amorphous Si2N2O with 1.7 NH2, 3.4 OH and 3.4 NH per nm², etch step (*NH)(*O)SiF2 + HF(g) + H2O(g) → (*NH)SiF3 + *OH + H2O(g) (HF breaking the Si-O back bond, with H2O as the proton's relay; once the site has reacted with 1 HF), at the Si that starts bonded to F at 1.58, F at 1.60, O at 1.62 and N at 1.68 Å, whose 1.62 Å bond breaks, 1.18 nm² cell / r2SCAN+rVV10 (remark: its edge-sharing tetrahedra may be unusually reactive; one patch of a glass that a learned potential made; one site of one small amorphous model; the surface is metastable, as it has a lower form) / length of the new Si-F bond in the product: 1.62 Å / length of the new O-H bond in the product: 0.99 Å